zinc-blende GaP (space group F-43m), Co on Ga's site by r²SCAN => d_NN(Co–P) at q = -2 2.23 angstrom, Co off-site displacement, q = -2 0.11 angstrom
zinc-blende indium monophosphide (space group F-43m), interstitial cobalt by HSE => d_NN(Co–P) at q = +2 2.44 angstrom, d_NN(Co–P) at q = +1 2.37 angstrom